Relaxed structures from a DFT study of Cr on Si's site at the Si core of the 90° Shockley partial in SiC (F-43m)

They can include metastable forms and reference structures, such as a clean host or a free molecule. Learned potentials proposed many of the starting structures, and made any amorphous part.

The defect in the dipole's cell (C288CrSi287, charge +2, net moment 2 μB), relaxed in r2SCAN:
576
Lattice="15.0888 -15.1411 0.0158 16.9147 15.1411 -0.0209 0 0 12.3218" pbc="T T T"
Si 17.452 -12.268 0.011
C 12.055 -10.418 0.01
Si 13.835 -9.78 0.01
C 8.445 -7.883 0.017
C 13.825 -7.885 0.007
Si 15.608 -7.253 0.006
C 15.646 -5.364 0.004
C 20.928 -5.374 0.006
Si 22.702 -4.78 0.022
Si 6.651 -4.656 0.006
Si 17.433 -4.731 0.002
C 22.754 -2.897 0.022
C 27.851 -2.917 0.006
Si 2.896 -2.188 0.011
C 2.642 -0.3 0.027
C 14.255 -0.319 -0.003
Si 0.814 0.33 0.002
C 16.256 2.21 -0.005
C 27.268 2.156 0.004
Si 29.043 2.827 -0.007
Si 12.771 2.861 -0.004
C 12.832 4.732 0.002
C 18.147 4.738 -0.001
C 23.546 4.683 0.028
Si 25.35 5.326 0.004
Si 14.611 5.364 0
Si 19.949 5.361 0.003
C 9.339 7.243 0
C 14.628 7.244 0.004
C 19.976 7.269 0.001
Si 11.105 7.854 0.019
Si 16.399 7.885 -0.002
Si 21.771 7.903 0.006
C 11.085 9.714 0.047
C 16.371 9.775 -0.005
C 21.769 9.831 -0.005
Si 12.832 10.355 0.004
Si 18.137 10.412 -0.008
C 18.051 12.305 -0.016
Si 14.477 12.907 -0.019
Si 23.54 2.755 0.064
Si 24.526 -2.322 0.17
C 25.058 -0.499 0.606
C 26.593 -0.494 1.315
C 13.056 -12.936 1.545
Si 14.813 -12.292 1.55
C 14.739 -10.405 1.548
C 20.028 -10.357 1.535
Si 16.503 -9.765 1.549
C 11.133 -7.894 1.549
C 16.492 -7.882 1.545
C 21.774 -7.87 1.542
Si 12.932 -7.261 1.548
Si 18.261 -7.245 1.544
C 12.97 -5.358 1.548
C 18.293 -5.366 1.542
C 7.562 -5.289 1.548
Si 9.389 -4.701 1.531
Si 14.776 -4.733 1.545
Si 20.067 -4.746 1.545
C 20.149 -2.864 1.538
C 3.871 -2.784 1.549
C 9.454 -2.788 1.506
C 14.876 -2.84 1.544
Si 11.33 -2.189 1.53
Si 16.694 -2.206 1.536
C 22.167 -0.379 1.486
C 11.589 -0.297 1.522
C 16.915 -0.319 1.521
Si 13.424 0.331 1.527
Si 18.749 0.313 1.495
Si 30.178 0.312 1.509
Si 3.509 0.382 1.536
Si 8.374 0.534 1.539
C 3.258 2.245 1.532
C 13.603 2.211 1.534
C 18.947 2.201 1.525
C 8.389 2.341 1.528
Si 15.402 2.847 1.533
Si 20.787 2.806 1.531
Si 4.974 2.916 1.519
Si 10.175 2.92 1.546
C 15.479 4.732 1.539
C 20.841 4.713 1.541
C 26.243 4.663 1.538
C 10.2 4.768 1.539
Si 6.687 5.423 1.519
Si 11.976 5.37 1.546
Si 17.267 5.37 1.538
C 17.292 7.263 1.539
C 22.67 7.258 1.548
Si 13.746 7.869 1.546
Si 19.077 7.898 1.539
C 13.718 9.746 1.547
C 19.06 9.801 1.533
Si 15.468 10.394 1.535
Si 20.844 10.447 1.535
C 15.382 12.281 1.522
Si 17.121 12.931 1.521
C 16.902 14.823 1.514
Si 11.131 -9.811 1.552
Si 23.546 -7.285 1.551
Si 7.546 -7.236 1.557
C 23.544 -5.441 1.558
Si 25.295 -4.835 1.624
Si 21.925 -2.268 1.552
Si 26.969 -2.329 1.553
Si 5.666 -2.113 1.574
C 5.437 -0.229 1.625
Si 26.267 2.724 1.551
Si 22.651 5.328 1.566
C 11.983 7.233 1.555
C 25.267 -2.994 1.714
C 24.38 2.108 1.655
Si 23.918 0.233 1.867
C 9.057 -0.299 3.011
C 29.287 -0.337 3.009
Si 21.334 0.271 3.015
Si 27.404 0.264 2.961
C 15.718 -12.924 3.087
Si 17.459 -12.275 3.095
C 12.051 -10.426 3.089
C 17.394 -10.396 3.089
Si 13.833 -9.784 3.088
Si 19.144 -9.748 3.086
C 8.443 -7.886 3.095
C 13.825 -7.89 3.086
C 19.131 -7.881 3.084
Si 15.608 -7.256 3.085
Si 20.893 -7.26 3.084
Si 10.242 -7.249 3.091
C 15.647 -5.366 3.083
C 20.904 -5.408 3.085
C 10.268 -5.325 3.087
Si 22.671 -4.839 3.091
Si 6.659 -4.65 3.098
Si 12.088 -4.717 3.088
Si 17.433 -4.733 3.082
C 22.677 -3.015 3.087
C 27.855 -2.903 3.1
C 12.167 -2.81 3.094
C 17.533 -2.846 3.077
C 6.667 -2.674 3.101
Si 2.891 -2.189 3.082
Si 8.598 -2.152 3.059
Si 14.019 -2.201 3.085
Si 19.324 -2.22 3.075
C 2.663 -0.296 3.069
C 14.229 -0.312 3.082
C 19.535 -0.332 3.052
Si 0.836 0.33 3.061
Si 16.071 0.325 3.068
Si 10.83 0.354 3.093
C 10.991 2.232 3.072
C 16.26 2.21 3.07
C 21.65 2.158 3.093
C 27.244 2.162 3.063
C 5.803 2.377 3.088
Si 18.072 2.841 3.068
Si 29.032 2.816 3.059
Si 12.774 2.856 3.08
Si 7.542 3.003 3.075
C 12.835 4.731 3.083
C 18.149 4.735 3.075
C 23.542 4.682 3.127
C 7.567 4.832 3.062
Si 25.35 5.322 3.085
Si 9.337 5.407 3.08
Si 14.612 5.364 3.081
Si 19.951 5.358 3.08
C 14.628 7.244 3.083
C 9.339 7.255 3.082
C 19.977 7.267 3.078
Si 11.109 7.85 3.102
Si 16.398 7.884 3.079
Si 21.772 7.903 3.085
C 11.095 9.7 3.128
C 16.37 9.774 3.074
C 21.771 9.833 3.076
Si 12.832 10.359 3.092
Si 18.135 10.411 3.071
C 18.048 12.304 3.059
Si 14.472 12.916 3.053
Si 5.995 0.541 3.238
Si 23.528 2.756 3.184
Si 24.359 -2.345 3.266
C 23.842 -0.511 3.73
Si 8.099 0.531 4.35
C 22.3 -0.499 4.401
C 26.737 -0.381 4.545
C 13.041 -12.941 4.621
Si 14.807 -12.3 4.627
C 14.735 -10.411 4.628
C 20.023 -10.349 4.64
Si 11.149 -9.79 4.631
Si 16.5 -9.77 4.628
C 11.143 -7.883 4.628
C 16.489 -7.886 4.626
C 21.774 -7.863 4.627
Si 12.937 -7.256 4.625
Si 23.547 -7.274 4.639
Si 7.544 -7.243 4.637
Si 18.258 -7.249 4.625
C 12.975 -5.357 4.622
C 18.289 -5.372 4.623
C 23.547 -5.423 4.644
C 7.555 -5.309 4.635
Si 20.061 -4.759 4.623
Si 9.371 -4.686 4.635
Si 14.778 -4.732 4.621
C 20.135 -2.888 4.618
C 3.821 -2.828 4.622
C 9.408 -2.752 4.642
C 14.882 -2.84 4.618
Si 21.907 -2.325 4.609
Si 26.964 -2.272 4.63
Si 5.586 -2.152 4.633
Si 16.695 -2.204 4.615
C 16.909 -0.317 4.607
Si 3.423 0.347 4.643
Si 13.414 0.339 4.64
Si 18.726 0.318 4.595
Si 30.159 0.309 4.566
C 3.248 2.236 4.626
C 13.619 2.218 4.618
C 18.933 2.206 4.612
C 8.424 2.338 4.579
Si 15.411 2.848 4.614
Si 20.766 2.819 4.617
Si 26.337 2.804 4.636
Si 4.959 2.933 4.635
Si 10.186 2.915 4.612
C 15.484 4.734 4.619
C 20.832 4.72 4.625
C 26.278 4.708 4.621
C 10.209 4.772 4.613
Si 22.643 5.337 4.647
Si 6.686 5.428 4.61
Si 11.981 5.376 4.627
Si 17.269 5.366 4.617
C 11.987 7.237 4.638
C 17.289 7.257 4.618
C 22.664 7.257 4.629
Si 13.75 7.87 4.626
Si 19.07 7.886 4.619
C 13.722 9.743 4.626
C 19.044 9.783 4.612
Si 15.469 10.398 4.614
Si 20.82 10.419 4.614
C 15.381 12.288 4.599
Si 17.122 12.932 4.598
C 16.909 14.825 4.577
Si 25.305 -4.822 4.682
C 25.282 -2.972 4.738
Si 11.297 -2.167 4.652
C 5.176 -0.282 4.694
C 11.549 -0.275 4.684
C 24.555 2.141 4.74
Si 24.988 0.259 4.952
C 7.806 -0.287 6.002
Si 21.506 0.262 6.044
Si 8.324 -2.15 6.113
Si 19.336 -2.217 6.149
C 19.62 -0.334 6.096
C 29.37 -0.34 6.122
Si 16.078 0.325 6.146
Si 27.57 0.262 6.078
C 21.681 2.159 6.135
Si 7.574 2.962 6.124
C 7.571 4.807 6.138
C 18.041 12.3 6.144
Si 14.478 12.907 6.141
C 15.709 -12.926 6.172
Si 17.45 -12.276 6.174
C 12.055 -10.421 6.171
C 17.392 -10.393 6.171
Si 13.835 -9.782 6.169
Si 19.14 -9.731 6.17
C 8.444 -7.887 6.178
C 13.826 -7.887 6.166
C 19.136 -7.863 6.168
Si 10.243 -7.253 6.168
Si 15.608 -7.254 6.165
Si 20.903 -7.24 6.167
C 15.648 -5.363 6.162
C 20.928 -5.372 6.168
C 10.277 -5.336 6.159
Si 22.702 -4.779 6.183
Si 6.605 -4.707 6.172
Si 12.095 -4.726 6.161
Si 17.434 -4.73 6.162
C 22.755 -2.896 6.183
C 27.853 -2.915 6.166
C 6.533 -2.81 6.168
C 12.194 -2.83 6.158
C 17.537 -2.841 6.156
Si 2.881 -2.199 6.17
Si 14.034 -2.202 6.158
C 2.629 -0.308 6.189
C 14.27 -0.316 6.156
Si 0.812 0.326 6.162
Si 6.042 0.373 6.186
C 16.263 2.211 6.155
C 27.268 2.156 6.164
C 5.868 2.263 6.15
C 11.059 2.344 6.157
Si 18.07 2.844 6.152
Si 23.539 2.754 6.224
Si 29.043 2.826 6.153
Si 12.816 2.9 6.159
C 18.146 4.734 6.159
C 23.545 4.681 6.188
C 12.86 4.763 6.165
Si 25.349 5.324 6.165
Si 9.34 5.401 6.152
Si 14.626 5.38 6.162
Si 19.945 5.354 6.164
C 9.339 7.249 6.159
C 14.636 7.256 6.165
C 19.966 7.254 6.162
Si 11.106 7.858 6.18
Si 16.401 7.889 6.159
Si 21.755 7.883 6.167
C 11.085 9.718 6.207
C 16.369 9.776 6.155
C 21.735 9.789 6.157
Si 12.833 10.357 6.165
Si 18.132 10.408 6.152
Si 24.526 -2.321 6.33
Si 10.892 0.501 6.292
C 25.059 -0.498 6.767
Si 8.785 0.529 7.344
C 26.595 -0.493 7.475
C 9.412 -2.728 7.627
C 22.166 -0.378 7.647
C 8.44 2.338 7.638
C 13.053 -12.938 7.707
Si 14.809 -12.294 7.71
C 14.737 -10.406 7.709
C 20.03 -10.365 7.7
Si 11.131 -9.813 7.712
Si 16.5 -9.765 7.709
C 11.134 -7.897 7.707
C 16.491 -7.881 7.706
C 21.774 -7.872 7.703
Si 12.933 -7.263 7.706
Si 23.546 -7.284 7.712
Si 7.546 -7.241 7.719
Si 18.259 -7.242 7.706
C 12.974 -5.362 7.702
C 18.292 -5.363 7.704
C 23.544 -5.44 7.72
C 7.556 -5.303 7.707
Si 9.373 -4.674 7.675
Si 14.778 -4.734 7.702
Si 20.067 -4.745 7.707
C 20.148 -2.863 7.699
C 3.833 -2.813 7.717
C 14.883 -2.84 7.699
Si 21.925 -2.268 7.712
Si 26.97 -2.329 7.714
Si 5.615 -2.163 7.723
Si 11.34 -2.166 7.682
Si 16.699 -2.203 7.694
C 11.724 -0.306 7.739
C 16.925 -0.317 7.679
Si 13.484 0.328 7.713
Si 18.753 0.314 7.655
Si 30.176 0.311 7.67
Si 3.465 0.353 7.725
C 3.262 2.234 7.698
C 13.632 2.217 7.7
C 18.949 2.202 7.687
Si 26.266 2.723 7.712
Si 20.787 2.805 7.692
Si 4.978 2.912 7.674
Si 15.416 2.851 7.698
Si 10.194 2.961 7.683
C 15.488 4.736 7.701
C 20.841 4.71 7.702
C 26.242 4.663 7.699
C 10.215 4.803 7.7
Si 22.65 5.325 7.727
Si 6.69 5.419 7.677
Si 11.988 5.388 7.704
Si 17.271 5.369 7.7
C 11.989 7.246 7.717
C 17.29 7.26 7.7
C 22.667 7.251 7.709
Si 13.75 7.876 7.707
Si 19.071 7.889 7.7
C 13.719 9.751 7.709
C 19.046 9.788 7.696
Si 15.468 10.396 7.696
Si 20.824 10.425 7.695
C 15.38 12.281 7.684
Si 17.117 12.93 7.683
C 16.897 14.821 7.677
Si 25.295 -4.834 7.786
C 5.349 -0.269 7.77
C 24.38 2.108 7.816
C 25.267 -2.992 7.875
Si 23.917 0.233 8.028
C 8.995 -0.253 9.081
Si 27.403 0.263 9.123
C 15.714 -12.924 9.249
Si 17.454 -12.272 9.25
C 12.051 -10.427 9.25
C 17.392 -10.395 9.248
Si 13.832 -9.785 9.248
Si 19.142 -9.749 9.243
C 13.825 -7.89 9.246
C 19.13 -7.881 9.244
Si 15.607 -7.255 9.245
Si 20.893 -7.263 9.245
Si 10.242 -7.247 9.242
C 15.647 -5.365 9.243
C 20.904 -5.41 9.247
C 10.27 -5.32 9.226
Si 6.659 -4.654 9.25
Si 12.094 -4.724 9.239
Si 17.433 -4.731 9.243
C 22.677 -3.016 9.249
C 12.184 -2.825 9.236
C 17.533 -2.844 9.238
C 6.658 -2.682 9.245
Si 14.035 -2.201 9.24
Si 19.325 -2.219 9.236
Si 8.587 -2.119 9.195
C 19.537 -0.331 9.215
C 29.285 -0.337 9.171
Si 0.818 0.328 9.232
Si 16.098 0.324 9.239
Si 21.335 0.271 9.177
Si 10.84 0.356 9.224
C 10.995 2.24 9.22
C 16.268 2.211 9.238
C 27.243 2.162 9.225
C 5.837 2.332 9.231
Si 18.077 2.843 9.233
Si 29.031 2.816 9.221
Si 12.779 2.858 9.231
Si 7.58 2.969 9.18
C 12.838 4.734 9.242
C 18.151 4.736 9.238
C 7.573 4.81 9.212
Si 25.35 5.322 9.247
Si 9.339 5.411 9.234
Si 14.614 5.365 9.24
Si 19.952 5.358 9.242
C 14.629 7.245 9.245
C 9.337 7.257 9.245
C 19.977 7.266 9.24
Si 16.398 7.884 9.24
Si 21.772 7.901 9.244
C 16.367 9.772 9.237
C 21.77 9.829 9.235
Si 18.131 10.407 9.234
C 18.04 12.299 9.227
Si 14.471 12.916 9.216
C 8.444 -7.886 9.257
Si 22.671 -4.84 9.253
C 27.854 -2.903 9.262
Si 2.879 -2.197 9.251
C 2.633 -0.303 9.252
C 14.286 -0.315 9.257
C 21.65 2.159 9.256
Si 23.528 2.756 9.346
C 23.542 4.682 9.289
Si 11.109 7.852 9.262
C 11.094 9.701 9.29
Si 12.831 10.36 9.254
Si 24.359 -2.345 9.428
Si 5.936 0.51 9.351
C 23.842 -0.512 9.891
C 22.3 -0.499 10.563
Si 8.228 0.554 10.568
C 26.736 -0.381 10.707
Si 30.154 0.309 10.731
C 8.424 2.364 10.728
C 16.899 14.826 10.746
C 13.04 -12.94 10.783
Si 14.805 -12.298 10.788
C 14.734 -10.409 10.79
C 20.028 -10.357 10.787
Si 11.149 -9.789 10.79
Si 16.499 -9.767 10.788
C 11.143 -7.881 10.784
C 16.488 -7.884 10.787
C 21.777 -7.873 10.786
Si 12.938 -7.256 10.785
Si 23.547 -7.276 10.801
Si 7.547 -7.238 10.799
Si 18.257 -7.248 10.784
C 12.976 -5.359 10.78
C 18.287 -5.372 10.784
C 23.546 -5.425 10.806
C 7.566 -5.294 10.791
Si 20.061 -4.76 10.784
Si 25.304 -4.823 10.844
Si 9.388 -4.694 10.774
Si 14.779 -4.734 10.782
C 20.135 -2.888 10.78
C 3.836 -2.822 10.789
C 9.452 -2.774 10.758
C 14.885 -2.843 10.78
Si 21.907 -2.325 10.771
Si 26.963 -2.272 10.792
Si 5.609 -2.155 10.767
Si 11.328 -2.195 10.779
Si 16.698 -2.204 10.779
C 5.155 -0.304 10.766
C 11.571 -0.302 10.795
C 16.921 -0.318 10.78
Si 13.434 0.332 10.785
Si 18.732 0.318 10.762
Si 3.404 0.372 10.81
C 3.25 2.246 10.777
C 13.604 2.211 10.779
C 18.936 2.207 10.776
Si 15.406 2.846 10.776
Si 20.768 2.821 10.781
Si 26.337 2.804 10.797
Si 4.972 2.921 10.787
Si 10.177 2.924 10.75
C 15.48 4.731 10.781
C 20.835 4.724 10.787
C 26.278 4.709 10.782
C 10.21 4.774 10.771
Si 22.645 5.34 10.81
Si 6.692 5.415 10.762
Si 11.978 5.374 10.783
Si 17.268 5.366 10.779
C 11.986 7.235 10.799
C 17.29 7.257 10.78
C 22.668 7.265 10.791
Si 13.748 7.868 10.786
Si 19.073 7.889 10.779
C 13.721 9.741 10.788
C 19.051 9.787 10.774
Si 15.468 10.396 10.776
Si 20.83 10.426 10.773
C 15.38 12.287 10.763
Si 17.119 12.933 10.763
C 25.281 -2.973 10.9
C 24.555 2.142 10.901
Si 24.988 0.259 11.114
C 8.721 -0.239 12.233
Cr 6.264 0.302 12.207
Si 21.508 0.262 12.207
Si 27.568 0.262 12.241
C 15.712 -12.923 12.33
C 17.394 -10.389 12.329
Si 19.144 -9.734 12.325
C 19.137 -7.865 12.324
Si 10.246 -7.255 12.327
Si 20.904 -7.243 12.325
C 10.28 -5.341 12.316
Si 12.098 -4.731 12.322
C 12.195 -2.832 12.318
C 17.536 -2.843 12.32
C 6.643 -2.669 12.319
Si 8.545 -2.162 12.291
Si 14.034 -2.208 12.32
Si 19.336 -2.217 12.312
C 19.623 -0.335 12.261
C 29.366 -0.34 12.286
Si 16.073 0.322 12.311
Si 10.807 0.407 12.316
C 21.682 2.16 12.297
C 5.853 2.28 12.3
C 10.967 2.255 12.312
Si 18.068 2.845 12.314
Si 7.554 2.96 12.28
C 7.572 4.804 12.303
Si 9.339 5.394 12.312
